{"compound": "Mg3SbN", "space_group": "P63/mmc", "method": "DFT-r2SCAN", "shear modulus [GPa]": 58, "Young's modulus [GPa]": 141}
{"compound": "RbAgFeF6", "space_group": "Imma", "method": "DFT-r2SCAN", "shear modulus [GPa]": 28, "Young's modulus [GPa]": 72}
{"compound": "BFe", "space_group": "Cmcm", "method": "DFT-PBEsol", "shear modulus [GPa]": 152, "Young's modulus [GPa]": 392, "experiment": "BFe (orthorhombic, Pnma): Young's modulus = 588.4 GPa"}
{"compound": "O4SnZr", "space_group": "Cmmm", "method": "DFT-r2SCAN", "shear modulus [GPa]": 98, "Young's modulus [GPa]": 254}